DFT-PBEsol run on Sc4AuAg3 (P4/mmm) finished: E_form = -0.44 eV atom⁻¹
MN15-L run on Cd6STe5 (P-3m1) (remark: doubtful) finished: density of states within about 0.4 eV of the Fermi energy = 0.298 states/eV per atom
DFT-PBEsol run on Cu2O (Pn-3m), -3% uniaxial strain along [110] finished: theoretical E_gap = 0.51 eV [experiment: unstrained Cu2O (Pn-3m): band gap 2.2 eV (direct)]
DFT (LDA) run on V6IrNi (Pm-3) finished: density of states within about 0.2 eV of the Fermi energy = 0.919 states/eV per atom
PET-MAD-S 1.6 (machine-learned potential) run on LaScGa2 (P4/mmm), -1% axial strain in the [001] direction finished: mean atomic volume = 22.4 Å^3/atom
DFT-r2SCAN run on Hf2Cr3Mn (R-3m), +3.6% axial strain in the [11-20] direction finished: density of states within about 0.2 eV of the Fermi energy = 0.596 states/eV per atom, strain energy = 11.87 meV per atom, σ (uniaxial, tension positive) = 7.335 GPa
PET-OMAD-S (machine-learned potential) run on In2BiSbSe4 (P2/m), +1.6% equibiaxial strain in (001) finished: wavenumber of the lowest-lying optical phonon at the Brillouin zone centre (negative if imaginary) = 39.07 1/cm
HISS+SOC run on Pb3S2Se (C2/c), -2.4% equibiaxial strain in (001) finished: theoretical E_gap = 0.00 eV
DFT-PBEsol run on zinc blende ZnSe finished: isotropic average of the lattice thermal conductivity tensor at 300 K = 20.02 W m⁻¹ K⁻¹, average κ_L at 300 K (isotopically pure) = 21.07 W m⁻¹ K⁻¹ [experiment: thermal conductivity 18 W/(m K) (polycrystal, CVD)]
DFT-HSE06 run on Pb3Zn2SeTe4 (R3m), lattice parameters set to Hg3Zn2SeTe4 values finished: theoretical E_g (direct) = 0.774 eV
r2SCAN+D4+SOC run on Cu2GaAlSe4 (I-42m) finished: E_form = -0.64 eV atom⁻¹
r2SCAN+SOC run on Ta3Nb2W (Cmmm) finished: density of states within about 0.2 eV of the Fermi energy = 1.163 states/eV per atom
DFT-PBEsol run on HfTaNbIr (F-43m) finished: wavenumber of the lowest-lying optical phonon at the Brillouin zone centre (negative if imaginary) = 144.8 1/cm, electron-phonon interaction constant lambda = 0.396, electronic MFP λ_e (T = 300 K) = 6.202 nm
DFT (LDA) run on Al4PAs3 (I-42m) finished: wavenumber of the lowest-lying optical phonon at the Brillouin zone centre (negative if imaginary) = 100.7 1/cm
DFT-PBEsol run on LiTaOsSn (F-43m) finished: C44 = 115.7 GPa, ν_H = 0.301, longitudinal acoustic velocity (polycrystalline average) = 4.817 km s⁻¹, S-wave velocity of the polycrystalline material = 2.568 km s⁻¹, Debye temperature from elastic constants = 342.1 K
WC run on NiCo2Si3 (P4/mmm) finished: density of states within about 0.2 eV of the Fermi energy = 0.683 states/eV per atom